First-principles data

Q: What does LDA give for t-HfO2:Sc (P42/nmc) with 12.5% Sc on the cation sublattice and 3.12% charge-compensating V_O on the O sublattice (Hf28Sc4O62 SQS supercell, one configuration, matched to the polar phase's (111) plane at 0% biaxial strain, own lowest-energy orientation) (remark: not checked against measurements; the tetragonal cell is distorted, and is tetragonal only on average)?
A: The theoretical band-gap energy (counting any defect levels) is 4.24 eV.

Q: What does HSE06 on r2SCAN+rVV10 geometries give for a rutile TiO2 supercell (16 formula units) with 1 Ba substituting for Ti and 2 F for O (most stable of the configurations tested, unstressed, P1 space group) (remark: not checked against measurements; the rutile cell is partly reconstructed; the rutile cell can't hold a distortion that may lower it)?
A: The theoretical band-gap energy is 3.59 eV.

Task: estimate the HSE06 on r2SCAN+rVV10 geometries result for the 180° domain wall on (110) in tetragonal KNbO3 (at -1% biaxial strain across the polar axis) (remark: not checked against measurements).
Answer: theoretical band-gap energy (of a single domain, on the supercell's k-mesh) 3.01 eV, theoretical band-gap energy (with the walls, on the supercell's k-mesh) 3.00 eV, ΔEv (relative to single domain) 0.00 eV and conduction band edge relative to a single domain's -0.01 eV

Q: What does DD-PBE0 on r2SCAN+rVV10 geometries give for Ruddlesden-Popper-type Sr3Ti2O7 with hafnium substituting for 1 of the titanium atoms in 2 formula units (zero-stress equilibrium geometry, C2 symmetry) (remark: not checked against measurements)?
A: The theoretical band-gap energy is 3.78 eV.

Q: What does r2SCAN give for polar orthorhombic (Pca21) Hf0.5Zr0.5O2 with Sc on 6.25% of the cation sites and compensating vacancies on 1.56% of the O sites ((111) film at 0% biaxial strain, one quasi-random Hf15Zr15Sc2O63 cell) (remark: not checked against measurements)?
A: The theoretical band-gap energy (counting any defect levels) is 3.96 eV.

Q: What does DD-PBE0 on r2SCAN+rVV10 geometries give for CaTiO3 perovskite (orthorhombic Pnma film, (110) epitaxy, isotropic in-plane strain -2%) (remark: not checked against measurements)?
A: The theoretical band-gap energy is 3.92 eV.

Q: What does r2SCAN give for antipolar orthorhombic (Pbca) Hf0.5Zr0.5O2 with Zn on 9.38% of the cation sites and compensating vacancies on 4.69% of the O sites (stress-free, one quasi-random Zr15Hf14Zn3O61 cell) (remark: not checked against measurements)?
A: The theoretical band-gap energy (counting any defect levels) is 4.00 eV.

Task: estimate the DD-PBE0 on r2SCAN+rVV10 geometries result for a rutile-type TiO2–SnO2 superlattice with (100) interfaces (3 cation planes alternating with 1, P2 cell under zero external stress) (remark: not checked against measurements).
Answer: theoretical band-gap energy 3.30 eV

Task: estimate the r2SCAN result for rock-salt Al0.67Sc0.33N doped with 4.17 at.% Lu (cation basis) (relaxed lattice parameters and positions (zero stress), one Al30Sc16Lu2N48 SQS, no configurational averaging) (remark: the same calculation in HSE06 missed its lab check).
Answer: theoretical band-gap energy (counting any defect levels) 1.47 eV

Task: estimate the r2SCAN+rVV10 result for the polar Pca2₁ phase of Hf0.5Zr0.5O2 with 3.12 cat.% Mg and compensating vacancies on 1.56% of O sites (film orientation (111), -1% biaxial strain, Zr16Hf15MgO63 simulation cell, one quasi-random structure) (remark: not checked against measurements).
Answer: theoretical band-gap energy (counting any defect levels) 4.11 eV

Q: What does LDA give for polar Pca2₁ HfO2 with cation-site fractions of 12.5% Lu and 12.5% Nb (relaxed lattice parameters and positions (zero stress), one Hf24Lu4Nb4O64 SQS, no configurational averaging) (remark: not checked against measurements)?
A: The theoretical band-gap energy (counting any defect levels) is 2.94 eV.

Q: What does HSE06 on r2SCAN+rVV10 geometries give for the polar Pca2₁ phase of HfO2 with 18.8 cat.% Sb and compensating vacancies on 4.69% of O sites (stress-free, single Hf26Sb6O61 special quasirandom structure, collective polarization reversal through the Pbcm intermediate with oxygen crossing the cation planes)?
A: The theoretical band-gap energy (at the transition state) is 2.69 eV.

Task: estimate the HSE06 on r2SCAN+rVV10 geometries result for Mg and Si co-doped wurtzite AlN (8.33% and 8.33% of cation sites, respectively) (film orientation (0001), 0% biaxial strain, Al40Mg4Si4N48 simulation cell, one quasi-random structure) (remark: this method missed its lab check).
Answer: theoretical band-gap energy (counting any defect levels) 4.96 eV

Task: estimate the HSE06 on r2SCAN+rVV10 geometries result for polar orthorhombic (Pca21) HfO2 with Al on 6.25% of the cation sites and compensating vacancies on 1.56% of the O sites ((111) film at +2% biaxial strain, one quasi-random Hf30Al2O63 cell, uniform polarization reversal with oxygen crossing the cation planes, through Pbcm).
Answer: theoretical band-gap energy (at the transition state) 5.15 eV

Task: estimate the HSE06 on r2SCAN+rVV10 geometries result for a 180° domain wall on the (100) plane of Pca2_1 Hf0.5Zr0.5O2 (with the tetragonal pattern kept and the polar layers in register, cations ordered in planes that alternate along a) (remark: not checked against measurements).
Answer: theoretical band-gap energy (of a single domain, on the supercell's k-mesh) 5.73 eV, theoretical band-gap energy (with the walls, on the supercell's k-mesh) 5.64 eV, ΔEv (relative to single domain) 0.04 eV and conduction band edge relative to a single domain's -0.06 eV

Task: estimate the PBEsol result for Li and P co-doped wurtzite AlN (16.7% and 16.7% of cation sites, respectively) (relaxed lattice parameters and positions (zero stress), one Al32Li8P8N48 SQS, no configurational averaging) (remark: the same calculation in HSE06 missed its lab check).
Answer: theoretical band-gap energy (counting any defect levels) 0.27 eV